Hf2Ir4InSn (space group P4/mmm, #123)
functional: PBEsol
shear elastic modulus: 98 GPa
Young's modulus of elasticity: 257 GPa

MgAl4S7 (space group F-43m, #216)
functional: r2SCAN
shear elastic modulus: 27 GPa
Young's modulus of elasticity: 70 GPa

Sc6OsTe2 (space group P-62m, #189)
functional: r2SCAN+rVV10
shear elastic modulus: 22 GPa
Young's modulus of elasticity: 61 GPa

MgZnO2 (space group Cmmm)
functional: r2SCAN
shear elastic modulus: 36 GPa
Young's modulus of elasticity: 99 GPa